DFT results

Q: What does harmonic transition-state theory on optB88-vdW//rev-vdW-DF2 give for the reaction Ru(CH3)Cp(CO)2* → Ru(CH3)Cp(CO)* + CO* on Ru(0001) precovered with 7.5 CO per nm² (1.59 nm² of surface per periodic cell) (remark: the same calculation in rev-vdW-DF2 missed its lab check on clean surfaces' barriers; may be too fast, as any rise to the separated fragments isn't counted)?
A: The log10 k_fwd (s⁻¹) at 200 °C is 9.8, the log10 k_fwd (s⁻¹) at 300 °C is 10.4, the log10 k_fwd (s⁻¹) at 400 °C is 10.8 and the log10 of the reactive uptake coefficient at 300 °C, excluding site blocking by the layer is 0.0.

Task: estimate the harmonic transition-state theory on rev-vdW-DF2 result for the reaction SiH4* → SiH3* + H* on Si-terminated tetragonal MoSi2(112) precovered with 2.4 (CH3)3CN per nm² (1.65 nm² cell) (remark: this method missed its lab check on clean surfaces' barriers).
Answer: log10 k_fwd (s⁻¹) at 200 °C 0.7, log10 k_fwd (s⁻¹) at 300 °C 2.5, log10 k_fwd (s⁻¹) at 400 °C 3.7, log10 kb (s⁻¹ per site, unit coverages) at 300 °C -2.2 and log10 of the reactive uptake coefficient at 300 °C, excluding site blocking by the layer -9.3

Task: estimate the harmonic transition-state theory on optB88-vdW//rev-vdW-DF2 result for N(CH3)2 ligand loss, Mo((CH3)3CN)2(N(CH3)2)2(ads) → Mo((CH3)3CN)2(N(CH3)2)(ads) + N(CH3)2(ads), on Mo(110) with 11.4 Si atoms/nm² preadsorbed (1.75 nm² of surface per periodic cell) (remark: the same calculation in rev-vdW-DF2 missed its lab check on clean surfaces' barriers; the surface itself rearranges; may be too fast, as any rise to the separated fragments isn't counted).
Answer: log10 k_fwd (s⁻¹) at 200 °C 6.4, log10 k_fwd (s⁻¹) at 300 °C 7.7, log10 k_fwd (s⁻¹) at 400 °C 8.6 and log10 of the probability of reaction per surface impingement from the gas at 300 °C 0.0

Q: What does harmonic transition-state theory on RPBE//rev-vdW-DF2 give for the reaction CH3OH* → CH3* + OH* on Rh(211) precovered with 1.7 (MeCp) per nm² (1.78 nm² of surface per periodic cell) (remark: the layer has a lower arrangement that the search missed; a lower path, on which other bonds change too, may exist)?
A: The log10 k_fwd (s⁻¹) at 200 °C is -5.3, the log10 k_fwd (s⁻¹) at 300 °C is -2.2, the log10 k_fwd (s⁻¹) at 400 °C is 0.0, the log10 kb (s⁻¹ per site, unit coverages) at 300 °C is -12.1 and the log10 of the reactive uptake coefficient at 300 °C, excluding site blocking by the layer is -17.5.

Q: What does harmonic transition-state theory on r2SCAN+rVV10//rev-vdW-DF2 give for the reaction IrCp(CO)2* → Ir(cyclo[CCHCHCHCH])(CO)2* + H* on Ir(111) precovered with 7.4 O per nm² (1.61 nm² of surface per periodic cell) (remark: the same calculation in rev-vdW-DF2 missed its lab check on clean surfaces' barriers; the barrier may be far too high, as the path may not begin at the reactant's lowest pose; may be too fast, as any rise to the separated fragments isn't counted)?
A: The log10 k_fwd (s⁻¹) at 200 °C is -1.8, the log10 k_fwd (s⁻¹) at 300 °C is 0.8, the log10 k_fwd (s⁻¹) at 400 °C is 2.6 and the log10 of the reactive uptake coefficient at 300 °C, excluding site blocking by the layer is 0.0.